Computed values

The recoil ejection of MoCl from the surface of 1L MoS₂ with 8.6 Cl_S substitutions per nm² (kick along the outward normal to the group MoCl as a whole with ligands that it shared with its neighbours, which has 3 Mo-S, 2 Mo-Cl and 2 Cl-Mo bonds to the surface and whose Mo lies 1.97 Å below the highest atom, 1.40 nm² cell at 0 K, one trajectory after a recoil of 12.84 eV, the departing fragment being the kicked atoms with any ligands that hung on them, less any that have broken away) was studied in r2SCAN molecular dynamics, where its sum of the atomic-sphere magnetic moments of the departing fragment at 147.56 fs equals 2.94 μ_B, its sum of the atomic-sphere magnetic moments of the departing fragment at 177.28 fs equals 3.42 μ_B, its sum of the atomic-sphere magnetic moments of the departing fragment at 219.75 fs equals 3.55 μ_B, its sum of the atomic-sphere magnetic moments of the departing fragment at 270.71 fs equals 3.33 μ_B, its sum of the atomic-sphere magnetic moments of the departing fragment at 314.7 fs equals 3.61 μ_B and its sum of the atomic-sphere magnetic moments of the departing fragment at 369.91 fs equals 3.26 μ_B.
The recoil ejection of Zn from the surface of rearranged form of amorphous InGaZnO4 with OH (kick along the outward normal to the Zn atom, which has 4 Zn-O bonds to the surface and lies 1.66 Å below the highest atom, 1.16 nm² cell at 0 K, one trajectory after a recoil of 14.99 eV, the departing fragment being the kicked atoms with any ligands that hung on them, less any that have broken away) was studied in r2SCAN molecular dynamics (remark: a learned potential made the glass), where its sum of the atomic-sphere magnetic moments of the departing fragment at 70.69 fs equals 0.17 μ_B, its sum of the atomic-sphere magnetic moments of the departing fragment at 90.19 fs equals 0.08 μ_B, its sum of the atomic-sphere magnetic moments of the departing fragment at 111.19 fs equals 0.02 μ_B and its sum of the atomic-sphere magnetic moments of the departing fragment at 154.89 fs equals 0.01 μ_B.
The recoil ejection of MoH from the surface of initially clean Mo(110) surface with H at a coverage of 21.5 × 10¹⁴ cm⁻² (kick along the outward normal to the group MoH as a whole with ligands that it shared with its neighbours, which has 10 Mo-Mo, 3 Mo-H and 1 H-Mo bonds to the surface and whose Mo lies 1.17 Å below the highest atom, 0.84 nm² cell at 0 K, one trajectory after a recoil of 10.29 eV, the departing fragment being the kicked atoms with any ligands that hung on them, less any that have broken away) was studied in r2SCAN molecular dynamics, where its sum of the atomic-sphere magnetic moments of the departing fragment at 13.2 fs equals 0.00 μ_B, its sum of the atomic-sphere magnetic moments of the departing fragment at 23.99 fs equals 2.14 μ_B, its sum of the atomic-sphere magnetic moments of the departing fragment at 36.86 fs equals 2.95 μ_B, its sum of the atomic-sphere magnetic moments of the departing fragment at 52.11 fs equals 3.34 μ_B, its sum of the atomic-sphere magnetic moments of the departing fragment at 67.51 fs equals 3.28 μ_B and its sum of the atomic-sphere magnetic moments of the departing fragment at 87.31 fs equals 3.81 μ_B.
Within r2SCAN molecular dynamics, the recoil ejection of WH from the surface of initially clean W(110) surface with H at a coverage of 14.2 × 10¹⁴ cm⁻² (kick along the outward normal to the group WH as a whole with ligands that it shared with its neighbours, which has 10 W-W, 2 W-H and 2 H-W bonds to the surface and whose W lies 1.10 Å below the highest atom, 0.85 nm² cell at 0 K, one trajectory after a recoil of 11.74 eV, the departing fragment being the kicked atoms with any ligands that hung on them, less any that have broken away) is found to have a sum of the atomic-sphere magnetic moments of the departing fragment at 16.19 fs of 0.00 μ_B, a sum of the atomic-sphere magnetic moments of the departing fragment at 31.59 fs of 1.43 μ_B, a sum of the atomic-sphere magnetic moments of the departing fragment at 48.69 fs of 2.16 μ_B, a sum of the atomic-sphere magnetic moments of the departing fragment at 70.22 fs of 2.71 μ_B, a sum of the atomic-sphere magnetic moments of the departing fragment at 94.42 fs of 3.54 μ_B and a sum of the atomic-sphere magnetic moments of the departing fragment at 125.22 fs of 4.02 μ_B.
The recoil ejection of Hf from the surface of hydroxylated monoclinic HfO₂ (1̄11) with terminal and bridging OH densities of 2.3 and 2.3 nm⁻² (kick along the outward normal to the Hf atom, which has 6 Hf-O bonds to the surface and lies 2.28 Å below the highest atom, 1.31 nm² cell at 0 K, one trajectory after a recoil of 22.24 eV, the departing fragment being the kicked atoms with any ligands that hung on them, less any that have broken away) was studied in r2SCAN molecular dynamics (remark: may be off, as the trajectory didn't conserve energy well), where its sum of the atomic-sphere magnetic moments of the departing fragment at 11.8 fs equals 0.00 μ_B, its sum of the atomic-sphere magnetic moments of the departing fragment at 22.3 fs equals 0.00 μ_B, its sum of the atomic-sphere magnetic moments of the departing fragment at 34.3 fs equals 0.00 μ_B, its sum of the atomic-sphere magnetic moments of the departing fragment at 49.3 fs equals 0.00 μ_B, its sum of the atomic-sphere magnetic moments of the departing fragment at 65.8 fs equals 0.00 μ_B and its sum of the atomic-sphere magnetic moments of the departing fragment at 85.3 fs equals 0.00 μ_B.
Within r2SCAN molecular dynamics, the recoil ejection of AlO from the surface of initially clean Al(111) surface with O at a coverage of 7.3 × 10¹⁴ cm⁻² (kick along the outward normal to the group AlO as a whole with ligands that it shared with its neighbours, which has 8 Al-Al, 1 Al-O and 2 O-Al bonds to the surface and whose Al lies 0.70 Å below the highest atom, 0.83 nm² cell at 0 K, one trajectory after a recoil of 11.66 eV, the departing fragment being the kicked atoms with any ligands that hung on them, less any that have broken away) is found to have a sum of the atomic-sphere magnetic moments of the departing fragment at 72.67 fs of 0.00 μ_B, a sum of the atomic-sphere magnetic moments of the departing fragment at 96.2 fs of 0.00 μ_B, a sum of the atomic-sphere magnetic moments of the departing fragment at 123.93 fs of 0.00 μ_B and a sum of the atomic-sphere magnetic moments of the departing fragment at 159.97 fs of 0.00 μ_B.
Within r2SCAN molecular dynamics, the recoil ejection of Cu from the surface of initially clean Cu(110) surface with Cl at a coverage of 8.4 × 10¹⁴ cm⁻² (kick along the outward normal to the Cu atom, which has 7 Cu-Cu and 2 Cu-Cl bonds to the surface and lies 1.82 Å below the highest atom, 0.72 nm² cell at 0 K, one trajectory after a recoil of 6.24 eV, the departing fragment being the kicked atoms with any ligands that hung on them, less any that have broken away) is found to have a sum of the atomic-sphere magnetic moments of the departing fragment at 105.14 fs of 0.00 μ_B, a sum of the atomic-sphere magnetic moments of the departing fragment at 131.29 fs of 0.00 μ_B and a sum of the atomic-sphere magnetic moments of the departing fragment at 162.55 fs of 0.00 μ_B.